| Crystal | Space group | Case | Theory | Remark | Result |
|---|---|---|---|---|---|
| aqueous [Co(C<sub>6</sub>H<sub>4</sub>O<sub>2</sub>)(OH)(H<sub>2</sub>O)]⁻ ion | - | tetrahedral, quartet, ligand bound by 2 phenolic O; ligand, in any protonation state: catecholate | ωB97M-V/SMD//B3LYP-D4 with 12 explicit outer waters | - | total IAO charge on the outer water molecules -0.34 e |
| amorphous SiO<sub>2</sub> (densified) | - | one Cl2 molecule, lowest-energy site in one cell, centered 2.18 Å from the nearest atom of the pristine glass, shortest contact Cl–O 2.44 Å | r2SCAN on r2SCAN+rVV10 geometries | not checked against measurements; the glass is a bond-switching model; for the intact gas, which may also react with the glass | insertion energy (from the gas phase, negative when bound) 1.41 eV |
| amorphous In-Ga-Zn oxide (In:Ga:Zn = 3:2:1) | - | O atom (bonded to 4 In; 3.27 Å from the defect) at an O vacancy (charge +2; the missing O was bonded to 2 In, 1 Ga and 1 Zn; nearest metals Zn at 2.5 Å, In at 2.8 Å, Ga at 2.8 Å, In at 3.3 Å and In at 3.5 Å) | LAK on r2SCAN geometries | such values missed their lab check; a learned potential made the glass; includes a lasting rearrangement of the glass | ¹⁷O C_Q 2.01 MHz |
| clean Mo(110) | - | full inhibitor layer of phenylphosphonic acid (bound by PhPO3H2 → PC6H6O3* + ½ H2), 1.54 nm² periodic slab, molecular surface concentration 2.0 nm⁻² | r2SCAN+rVV10 | - | average O-Mo bond length to the surface 2.24 Å; average P-Mo bond length to the surface 3.06 Å; average C-Mo bond length to the surface 2.45 Å; average Bader charge on each molecule's largest adsorbed fragment -1.95 e; supercell dipole moment change from the uninhibited surface, positive when the positive end points to the vacuum 1.10 e Å |
| monoclinic HfO<sub>2</sub> | - | vacant oxygen site paired with indium at the hafnium position, O sublattice position coordinated by 3 Hf atoms, mean separation 2.08 Å, total spin magnetization 1 μB (charge state +2), 0 μB (charge state +1) | HISS | such values missed their lab check | vertical emission energy for recombination of a conduction band electron with the defect in charge state +2 4.33 eV |
| electron-impact ion-pair formation from gas-phase TiCl<sub>3</sub>(NH<sub>2</sub>) yielding TiCl<sub>3</sub>⁺ and NH<sub>2</sub>⁻ | - | - | PBE0-D3(BJ)//ωB97X-D3(BJ) | not checked against measurements | thermochemical reaction threshold ΔE(0 K) 11.72 eV |
| indium gallium oxide (amorphous, 3 In per 1 Ga) | - | O atom (of a hydroxyl; neighbours In at 2.23 Å (which has 6 O), In at 2.25 Å (6 O), In at 2.36 Å (6 O); H at 0.989 Å; 0.99 Å from the defect) at interstitial H (charge +1; as a hydroxyl; nearest metals In at 2.6 Å, In at 2.7 Å, In at 2.8 Å, In at 2.9 Å and In at 3.0 Å) | LAK on r2SCAN geometries | such values missed their lab check; a learned potential made the glass; includes a lasting rearrangement of the glass | ¹⁷O C_Q -5.63 MHz; asymmetry parameter η of the electric field gradient tensor 0.22 |
| monoclinic ordered Hf<sub>0.5</sub>Zr<sub>0.5</sub>O<sub>2</sub> | Pc, No. 7 | carbon at the oxygen position, polar orthorhombic phase, Hf and Zr in alternate (001) planes, charge -1, spin 1/2, on the O site with 2 Hf and 2 Zr at a mean 2.19 Å, about C1 symmetry, nucleus: Hf with 6 O at 2.08 to 2.31 Å and 1 C at 2.23 Å, 2.23 Å from the atom with the most spin | PBEsol on HSE06 geometries | this charge is never the stable one; the isotropic part lacks core polarization | Hf-177 isotropic HFCC 59.4 MHz; axial hyperfine constant b of hafnium-177 with A∥ = a + 2b 10.7 MHz |
| InGaZnO<sub>4</sub> with an amorphous structure | - | O atom (bonded to 1 In, 1 Ga and 1 Zn; 3.30 Å from the defect) at an O vacancy holding one H (charge +1; as H on metal; the missing O was bonded to 2 In and 1 Ga; nearest metals Ga at 1.8 Å, In at 2.2 Å, In at 3.0 Å, Ga at 3.7 Å and Ga at 3.7 Å) | r2SCAN meta-GGA | not checked against measurements; a learned potential made the glass; without the cell's charged background, about 0.2 eV higher per unit of positive charge; with the core hole its sign may differ | O 1s XPS binding energy shift (initial-state approximation) referenced to the mean of all O sites in the defect-free film -0.53 eV; O 1s binding energy shift in the initial-state approximation, relative to the same atom without the defect 0.01 eV |
| reaction Ru(cyclo[C(CHCH3)CHCHCHCH])* → Ru* + cyclo[C(CHCH3)CHCHCHCH]* on Al-terminated RuAl(100) precovered with 7.4 Al per nm² | - | slab area 1.07 × 10⁻¹⁴ cm² per cell | RPBE//rev-vdW-DF2 | a lower path, on which other bonds change too, may exist; only an estimate, as no saddle converged | energy barrier for the surface reaction from the adsorbed initial state 1.94 eV |
| polar o-phase (Pca21) HfO<sub>2</sub> containing uncompensated O vacancies at a site concentration of 6.25% | - | stress-free Hf<sub>32</sub>O<sub>60</sub> supercell, uniform polarization switching with interchange of the polar and nonpolar layers | DFT (PBEsol) | the same calculation in r2SCAN+rVV10 missed its lab check; real films switch at far lower fields | homogeneous-switching coercive field from the path's steepest slope, forward 17.4 MV/cm; E<sub>c</sub>,int from the path's maximum slope, backward direction 11.8 MV/cm |
| clean W(110) | - | etch step HBr(g) → Br (on 3 W) + H (on 3 W) (HBr breaking its H-Br bond), periodic surface cell, 1.13 nm² in area | r2SCAN+rVV10 | not checked against measurements | E<sub>ads</sub> before reaction (negative = bound) -0.52 eV; reaction energy from the separated reactants to the product -3.29 eV |
| native copper oxide modeled as Cu<sub>2</sub>O(100) with 5.6 bridging OH nm⁻² | - | reaction O-H* + Ru(dmpd)2 → O-Ru(dmpd)* + Hdmpd (Ru(dmpd)2 = bis(2,4-dimethylpentadienyl)ruthenium), surface cell area 1.43 nm², p = 10 Pa | transition-state theory on optB88-vdW//r2SCAN+rVV10 | r2SCAN+rVV10 missed its lab check on sticking probabilities; the saddle may be that of another motion | Arrhenius activation energy referenced to the adsorbed state at 250 °C 1.03 eV; log10 of the first-order rate constant for reaction of the adsorbed species, in s⁻¹, at 250 °C 3.2; log10 of the rate constant of the reverse reaction in s⁻¹ at 250 °C 7.9; log10 of the reactive uptake coefficient at 250 °C -5.9 |
| hexagonal ZrNiAl | P-62m, No. 189 | relaxed using the r2SCAN functional | r2SCAN + SOC | - | ρλ along the a axis at constant λ 99.3 ×10⁻¹⁶ Ω m²; c-axis ρ₀λ figure of merit in the constant-mean-free-path approximation 9.28 ×10⁻¹⁶ Ω m²; ρ×λ figure of merit (constant mean free path, from the isotropic average of the conductivity tensor) 23.5 ×10⁻¹⁶ Ω m² |
| non-crystalline In–Ga–Zn oxide with [In]:[Ga]:[Zn] = 2:3:1 | - | Ga atom (bonded to 4 O; 2.81 Å from the defect) at an O vacancy holding one H (charge -1; as H on metal; the missing O was bonded to 1 In and 2 Ga; nearest metals Ga at 1.8 Å, Ga at 1.8 Å, In at 2.1 Å, Ga at 3.6 Å and Ga at 3.6 Å) | r2SCAN meta-GGA | such values missed their lab check; a learned potential made the glass; it may ionize in a larger cell; metals trap two of the electrons, and in HSE06 such forms are almost never as stable as charge +1 | ⁷¹Ga QCC (C_Q) 13.0 MHz; asymmetry parameter η of the electric field gradient tensor 0.24 |
| hexagonal LuIrSn | P-62m, No. 189 | relaxed using the r2SCAN functional | r2SCAN meta-GGA | - | ρλ along the a axis at constant λ 26.1 ×10⁻¹⁶ Ω m²; c-axis ρ₀λ figure of merit in the constant-mean-free-path approximation 10.2 ×10⁻¹⁶ Ω m²; ρ×λ figure of merit (constant mean free path, from the isotropic average of the conductivity tensor) 17.2 ×10⁻¹⁶ Ω m² |
| SiBr<sub>3</sub>Cl* → SiBr<sub>3</sub>* + Cl* on the Si-terminated tetragonal WSi<sub>2</sub>(112) surface | - | - | rev-vdW-DF2 | not checked against measurements | reaction energy for separately adsorbed reactants and products -1.60 eV |
| gas-phase reaction Si(allyl)(OMe)3 → Si(OMe)3 + allyl | - | - | a collision-limit estimate on ωB97M-V//PBE0-D3(BJ) | not checked against measurements | upper limit of log10 k∞ (k∞ in s⁻¹) at 200 °C -18.8; upper limit of log10 k∞ (k∞ in s⁻¹) at 300 °C -12.1; upper limit of log10 k∞ (k∞ in s⁻¹) at 400 °C -7.4 |
| amorphous In-Ga-Zn oxide (In:Ga:Zn = 4:1:1) | - | Ga atom (bonded to 4 O; 2.81 Å from the defect) at interstitial H (charge -1; as H on metal; nearest metals In at 1.9 Å, In at 2.0 Å, Ga at 2.8 Å, In at 3.0 Å and In at 3.1 Å) | r2SCAN meta-GGA | such values missed their lab check; a learned potential made the glass; usually not the lowest form at this charge | ⁷¹Ga QCC (C_Q) 22.7 MHz; asymmetry parameter η of the electric field gradient tensor 0.48 |
| reaction Sc(acac)2* → Sc(acac)* + acac* on Sc/Si-terminated ScSi(010) (axes c < a < b) | - | acac: acetylacetonate | r2SCAN+rVV10//rev-vdW-DF2 | the same calculation in rev-vdW-DF2 missed its lab check; the program warned about an electronic state; only an estimate, as no saddle converged | energy barrier for the surface reaction from the adsorbed initial state 2.19 eV |
| clean Ir(111) | - | Cl atom (in Cl3MoO; bonded to Mo, and to Ir of the surface; Cl-Mo 2.38 Å, Cl-surface Ir 2.42 Å) of reacted MoOCl4 (split into Cl3MoO (on Ir) and Cl (on Ir)), adsorbed at a surface density of 0.98 × 10¹⁴ per cm² | RPBE ΔSCF on r2SCAN+rVV10 geometries | its lab check passed, but had no case like this; other products may be lower | binding energy of the Cl 2p3/2 photoemission line (zero at the Fermi level, calibrated using one measured line) 198.66 eV |
| an isolated pair of neutral Ir and Hg atoms | - | lowest electronic state found, relative to the separate atoms | scalar-relativistic MP2 | not checked against measurements; lacks spin-orbit coupling, which matters here | interatomic potential at 1.2 Å 144.2 eV; interatomic potential at 1.4 Å 61.10 eV; interatomic potential at 1.5 Å 39.54 eV; interatomic potential at 1.6 Å 25.29 eV; interatomic potential at 1.8 Å 9.880 eV; interatomic potential at 2.2 Å 0.757 eV |
| beta-Si<sub>3</sub>N<sub>4</sub> | - | hydrogen interstitial defect paired with phosphorus at the silicon position, charge +1, spin 1/2, about C1 symmetry, nucleus: Si with 4 N at 1.73 to 1.74 Å, 2.66 Å from the atom with the most spin | DD-PBE0 on HSE06 geometries | this charge is never the stable one | site spin magnetisation (Voronoi-cell integration) -0.001 electrons |
| H-terminated Ge(110) (one H per surface Ge atom) | - | etch step (*Ge)(*GeH)2GeH + HBr(g) → (*Ge)(*GeH)2GeBr + H2(g) (HBr replacing H), simulation box with 1.36 nm² in-plane area | HSE06-D3(BJ)//r2SCAN+rVV10 | r2SCAN+rVV10 missed its lab check on barriers | activation barrier relative to the adsorbed reactants 1.20 eV; transition state energy E<sub>TS</sub> referenced to the free reactants 0.99 eV; E<sub>a</sub>,rev (from adsorbed products) 1.35 eV |
| monolayer WS2 | - | etch step ClF3(g) → ClF2 (near the surface, with no covalent bond to it) + F (on 1 S), where the ClF2 is held as an anion (ClF3 breaking its Cl-F bond), simulation box with 1.39 nm² in-plane area | r2SCAN+rVV10 | charges from the smooth valence density | sum of the Bader charges of the atoms from the gas phase at the TS -0.62 e; q<sub>Bader</sub> summed over the atoms from the gas (adsorbed product state) -1.44 e |
| Ga<sub>2</sub>O<sub>3</sub> with an amorphous structure | - | Ga atom (neighbours O at 1.91, 1.92, 1.99 and 2.16 Å; nearest metal Ga at 2.98 Å; 2.01 Å from the defect) with the most spin in its sphere at an O vacancy holding one H (charge 0; as H on metal; the missing O was bonded to 3 Ga; nearest metals Ga at 1.9 Å, Ga at 2.0 Å, Ga at 2.4 Å, Ga at 3.4 Å and Ga at 3.6 Å) | HSE06 on r2SCAN geometries | not checked against measurements; a learned potential made the glass; it may ionize in a larger cell; this method's Ga and In couplings were 30 to 70% too small in two measured radicals; the isotropic part lacks core polarization; this form is never the stable one in HSE06 | isotropic average Tr(A)/3 of the ⁶⁹Ga hyperfine tensor 4627 MHz; smallest-magnitude principal value of the ⁶⁹Ga hyperfine tensor 4578 MHz; ⁶⁹Ga hyperfine tensor eigenvalue of second-largest magnitude 4579 MHz; ⁶⁹Ga hyperfine principal value (largest in magnitude) 4725 MHz |
| silicon (100) surface, 2×1 dimer reconstruction, with one hydrogen atom on each dimer atom | - | reaction Si-H* + HfCp2Cl2 → Si-Cl* + HfH(C5H5)2Cl (HfCp2Cl2 = dichlorobis(cyclopentadienyl)hafnium), 1.18 nm² of surface per supercell | r2SCAN+rVV10 | - | d<sub>TS</sub>(Si–Cl) of the bond formed in the reaction 2.23 Å; d<sub>TS</sub>(Hf–H) of the bond formed in the reaction 1.95 Å; Si–H separation at the saddle point for the bond that breaks 1.83 Å; Hf–Cl separation at the saddle point for the bond that breaks 3.35 Å; lower bound on the saddle-point imaginary frequency 30 cm⁻¹; ZPE correction to the transition-state energy, relative to the separated reactants -0.02 eV |
| reaction Cu(acac)2* → Cu(CH3C(O)CHC(CH2)O)(acac)* + H* on Al-terminated θ-CuAl2(001) precovered with 21.9 Cu per nm² | - | 1.83 nm² cell, acac: acetylacetonate | harmonic transition-state theory on rev-vdW-DF2 | this method missed its lab check on clean surfaces' barriers; counts from the reactant's rearranged layer; the top may be too high, as its layer is in a higher form than the reactant's; the layer is metastable; may be too fast, as any rise to the separated fragments isn't counted | log10 of the reactive sticking coefficient at 300 °C 0.0 |
| non-crystalline In–Ga–Zn oxide with [In]:[Ga]:[Zn] = 3:1:2 | - | O atom (bonded to 3 In and 1 Zn; 2.66 Å from the defect) at an O vacancy (charge +2; the missing O was bonded to 2 In and 2 Zn; nearest metals Zn at 2.1 Å, In at 2.4 Å, In at 2.5 Å, Zn at 2.5 Å and In at 3.2 Å) | r2SCAN meta-GGA | not checked against measurements; a learned potential made the glass; without the cell's charged background, about 0.2 eV higher per unit of positive charge; with the core hole its sign may differ | O 1s XPS binding energy shift (initial-state approximation) referenced to the mean of all O sites in the defect-free film 0.51 eV; O 1s binding energy shift in the initial-state approximation, relative to the same atom without the defect 0.56 eV |
| polar orthorhombic (Pca21) HfO2 with Al on 12.5% of the cation sites and compensating vacancies on 3.12% of the O sites | - | (001) film at 0% biaxial strain, one quasi-random Hf28Al4O62 cell, single domain, axis 1 the long one and 3 along the polarization as counted from fluorite | r2SCAN meta-GGA | not checked against measurements; a more distorted form of the stress-free polar phase is lower | piezoelectric constant e<sub>33</sub> -2.39 C/m2; piezoelectric constant e<sub>31</sub> -2.37 C/m2; piezoelectric constant e<sub>32</sub> -1.35 C/m2; piezoelectric constant e<sub>15</sub> -0.08 C/m2; piezoelectric constant e<sub>24</sub> 0.46 C/m2 |
| clean (100) surface of TiN | - | bis(ethylcyclopentadienyl)ruthenium adsorbed on a full inhibitor layer of hexamethyldisilazane (bound by SiMe3(NHSiMe3) → Si2C6H18N* + ½ H2; 1.7 per nm²), 1.78 nm² of surface per supercell | transition-state theory on optB88-vdW//r2SCAN+rVV10 | not checked against measurements; its electronic state is in doubt; with estimated vibrations | Arrhenius activation energy of molecular desorption at 250 °C 1.13 eV; log10 of the molecular desorption rate constant in s⁻¹ at 150 °C 4.7; log10 of the molecular desorption rate constant in s⁻¹ at 250 °C 7.3; log10 of the molecular desorption rate constant in s⁻¹ at 350 °C 9.1 |
| amorphous-phase AlN | - | reaction Al-N + H2O → Al-OH + H-N of one molecule with one Al-N bond, one site picked for a low TS, d(Al–N) = 2.04 Å, CN(attacked Al) = 4 N, CN(leaving N) = 4 Al, ∠Al–N–Al = 87°, 114°, 116° to the bond | rev-vdW-DF2 on r2SCAN+rVV10 geometries | barely checked against measurements; a learned potential made the glass; probably about 0.2 eV too low, to judge by coupled cluster on molecules; the search is unsure in glasses with a metal | ΔE‡ (relative to the separated gas molecule and glass) 0.33 eV; E<sub>TS</sub> − E(lowest state of the molecule beside the bond) 0.15 eV |